formula  case  method  remark  mean adsorption energy per O atom, O taken from gaseous H$_{2}$O minus H$_{2}$, negative if exothermic [eV]
layer of atomic O on the N-terminated ε-TaN(10-11) surface  θ_O = 4.8 atoms/nm²  r2SCAN+rVV10 on rescaled rev-vdW-DF2 geometries  the same calculation in rev-vdW-DF2 missed its lab check on pure metals  -2.08
layer of atomic O on the Ru(10$\bar{1}$0) surface  θ_O = 14.4 atoms/nm²  rev-vdW-DF2  this method missed its lab check on pure metals; metastable, as a structure with a displaced host atom lies lower  0.26